Nb₂Fe₃Ni (space group R-3m, rhombohedral), spins up-up-down
functional: PBEsol
net moment: 0.1 μB per atom

Mn₂PdAl₃ (space group P4/mmm, tetragonal), spins ferromagnetic
functional: LDA
net moment: 0.7 μB per atom